Computed values

Calculations on the C atom occupying a grain-boundary interstice in hcp Ru, asymmetric 22° boundary, (10 -9 -1 7)/(5 -11 6 7) (rank 1 among 101 sites, lowest MLIP energy first, solute density 0.84 nm⁻²) with r2SCAN (remark: not checked against measurements; the solute changed the boundary's structure; may depend on the cell's size) yield a segregation energy from its most stable site in bulk Ru (negative if bound) of -1.84 eV.